[r2SCAN+rVV10] slab of Si(111) whose top-layer atoms are each capped with one F, etch step Cl2(g) → Cl (on a further Si) + Cl (on a further Si), with the surface's Si-Si and Si-Si parted, and Si-F formed (the first reaction of Cl2 near the Si-Si back bond of (*Si)SiF3; once the site has reacted with 2 F2), A_cell = 1.15 nm² (remark: this method missed its lab check on barriers; a ligand bridges two atoms, which the equation doesn't show; an adsorbed atom starts beneath the surface; another bond may react more easily): reverse activation energy = 1.46 eV
[r2SCAN ΔSCF on r2SCAN+rVV10 geometries] hydroxylated wz-ZnO(0001) (5.6 μ-OH nm⁻²), surface Zn atom (bonded to 3 O, and to C of the adsorbate; 1.0 Å below the adsorbate-free surface's top heavy atom) beside reacted AlMe3 (split into C2H6Al (on O) and CH3 (on Zn)), adsorbed at an areal density of 0.92/nm² (remark: its lab check passed, but had no case like this; the slab has an unscreened polarization field; other products may be lower): final-state relaxation term in BE(Zn 2p3/2) − BE(substrate Zn 2p3/2) = -0.20 eV
[r2SCAN+rVV10] hydroxylated α-Al2O3(0001), with 15.3 bridging OH per nm², reaction O-H* + As(NMe2)3 → O-As(NMe2)2* + HNMe2 (first ligand exchange), A_cell = 1.37 nm² (remark: this method missed its lab check on barriers): ΔE‡ relative to the adsorbed reactants = 1.16 eV, energy of the transition state with respect to the infinitely separated reactants = 0.41 eV, back-reaction barrier from the surface-bound products = 0.02 eV
[binary-encounter-Bethe (BEB) theory on Hartree-Fock orbitals with an ωB97M-V threshold] gaseous BMe2(CH2Ph), name: (benzyl)dimethylborane (remark: not checked against measurements): electron energy E_max at peak ionization cross section = 74 eV
[r2SCAN+rVV10] clean GaAs(110), reaction Sb(CH3)3(g) → Sb(CH3)2* + CH3* (dissociative adsorption; Sb(CH3)2 goes to the As atom and CH3 to the Ga atom) at two top atoms that face each other across a trough (bare Ga and bare As), 1.35 nm² cell: product-state bond length of the newly formed Sb–As bond = 2.65 Å, product-state bond length of the newly formed C–Ga bond = 1.97 Å
[r2SCAN+rVV10] BCl3 adsorbed on α-cristobalite SiO2(101) with 4.9 Si-H per nm², coverage 0.61 per nm², intact: q_ads (Bader, net) = 0.00 e, change in vacuum level on adsorption = 0.00 eV
[RPBE//rev-vdW-DF2] Ni/Si-terminated NiSi(111) precovered with 1.9 (EtCp) per nm², with Si2H6 adsorbed, slab cell with a surface area of 1.54 nm² (remark: the same calculation in rev-vdW-DF2 missed its lab check on clean surfaces; an adsorbed state may be short-lived; the clean surface's cell may differ in width; it binds differently on the clean surface): change in adsorption energy relative to the clean surface (positive = weaker binding) = -0.10 eV
[HSE06 on r2SCAN geometries] Zn2SnO4 (P4122) with Mo on 25% of the Sn sites (3.1×10²¹ cm⁻³), periodic array of neutral dopants, at the undoped r2SCAN lattice, no spin-orbit coupling (remark: not checked against measurements): net magnetic moment per dopant = 2 Bohr magnetons, μ(Mo) = 1.71 Bohr magnetons, contribution of Mo's neighbours to the magnetic moment = 0.07 Bohr magnetons
[RPBE on r2SCAN geometries] AlOs (No. 221), Sb diffusion via vacancies, Al sublattice, paired with V_Al, rich limits at the elemental references or the onset of spontaneous vacancy formation, other compounds not considered (remark: the same calculation in r2SCAN missed its lab check; an upper bound; diffusion in real samples may be far faster): Ea for diffusion, equilibrium cv, Os-rich = 5.34 eV, Ea for diffusion, equilibrium cv, Al-rich = 6.07 eV
[transition-state theory on r2SCAN+rVV10] 7 at.% F-doped silica glass (SiOF) modeled as Si36F8O68, reaction Si-O + H2S → Si-SH + H-O of one molecule with one Si-O bond, one reaction site chosen for its low-lying saddle point, scissile bond 1.62 Å, target Si with a first shell of 1 F and 3 O, leaving O shared by 2 Si at an angle of 122° (remark: not checked against measurements; the glass is a bond-switching model; no tunnelling or back reaction): log10 prefactor (s⁻¹, incl. ZPE term, 900 °C) = 12.2
[HSE06 on r2SCAN+rVV10 geometries] free-standing (0001) La2O3 slab (hexagonal, P-3m1) comprising 4 cation layers, Miller-indexed on a 3.9 × 3.9 × 6.1 Å cell, 2×2 surface supercell, 3 × (O → NH) on each face per 53 Å² cell (remark: not checked against measurements; sensitive to the arrangement of H): size of the vacuum-level shift from one face to the other = 0.00 eV, ionisation energy minus that of the adsorbate-free film (taken from the bulk valence band edge, mean of both sides) = -0.18 eV
[PBEsol] Mg adatom on Pd(100) (remark: the same calculation in r2SCAN+rVV10 missed its lab check on barriers): Ed (hopping, easiest direction) = 0.643 eV, Ea (exchange mechanism, adatom with surface atom) = 1.154 eV